Compound, Space group, Case, Method, Remark, Result
LaCo2, P6/mmm, "(11-20) surface, 5.8 Å film", HISS, doubtful, E_vac − EF 2.82 eV
KNaAl2Si2, P4mm, "neutral Al monovacancy, supercell of 48 atoms", AM05, doubtful, total magnetic moment per cell 0.496 μB; highest spin magnetic moment among all atomic sites 0.024 μB